We ran mBEEF on zinc tungsten oxide (C2) (remark: doubtful: it includes the strain energy of another functional's geometry) and found that its total-energy difference E − E(ordered P2/c) is 139.4 meV/atom.